Computed values

RPBE//rev-vdW-DF2 gives the reaction Pt(CH3)(Cp)* → Pt(CH3)* + (Cp)* on Pt(111) (remark: this method puts whole depositions too far uphill; an adsorbate's ring lies on the surface, and has nearly left its metal) a surface reaction energy ΔE, each adsorbate in its own cell of -0.22 eV.
optB88-vdW//rev-vdW-DF2 gives the reaction Al(iPr-amd)(CH3)* → Al(iPr-amd)* + CH3* on Al/Cu-terminated η2-CuAl(001) (axes b < c < a) (iPr-amd: N,N'-diisopropylacetamidinate) (remark: this method puts whole depositions too far uphill) a surface reaction energy ΔE, each adsorbate in its own cell of 0.70 eV.
HSE06-D3(BJ)//r²SCAN+rVV10 gives the etch step (*N)2(*NH)Sn(NH2) + HCl(g) → (*N)2(*NH)SnCl + NH3(g) (HCl replacing NH2; Sn in place of the reacting Si atom) on NH2/NH-terminated β-Si3N4(0001) (6.0 NH2/nm², 6.0 NH/nm²) (simulation box with 1.50 nm² in-plane area) (remark: not checked against measurements) a relative energy of the separated products (separated reactants = 0) of -1.03 eV, a reaction energy before product desorption (relative to isolated reactants) of -1.10 eV and an energy required to desorb the volatile reaction product of 0.07 eV.
optB88-vdW//rev-vdW-DF2 gives the reaction CH3CH* → CH3* + CH* on Al/Cu-terminated θ-CuAl2(101) (remark: not checked against measurements) a surface reaction energy ΔE, each adsorbate in its own cell of 0.09 eV.
r²SCAN+rVV10 gives the reaction Si-Si + CH3OH → Si-OCH3 + H-Si of one molecule with one Si-Si bond in a-Si:H (10% H, H12Si108 cell) (one Si–Si bond (2.47 Å) chosen for a low-lying TS, with 4 Si around the attacked atom and 4 Si around the leaving atom, whose other bonds lie at 102°, 104° and 135° to it) (remark: this method missed its lab check on reaction energies; a learned potential made the glass; some cells of the glass have a lower form) an energy of the product minus that of the free molecule plus the empty glass of -0.27 eV.
rev-vdW-DF2 gives PFO* dissociation to PF* + O* at the (100) surface of rhodium (remark: not checked against measurements) a surface reaction energy ΔE, each adsorbate in its own cell of -0.36 eV.
RPBE//rev-vdW-DF2 gives the reaction Al(CH3CH(CH2)CH3)2(N(CH3)2)* → Al(CH3CH(CH2)CH3)2* + N(CH3)2* on Al-terminated D023-ZrAl3(110) (remark: this method puts whole depositions too far uphill) a surface reaction energy ΔE, each adsorbate in its own cell of -0.44 eV.
optB88-vdW//rev-vdW-DF2 predicts that CH3CH2OH* dissociation to CH2CH2OH* and H* on the Mo(110) surface with 2.3 preadsorbed EtCp ligands per nm² (slab area 1.75 × 10⁻¹⁴ cm² per cell) (remark: not checked against measurements) has a surface reaction energy ΔE, each adsorbate in its own cell of -0.01 eV.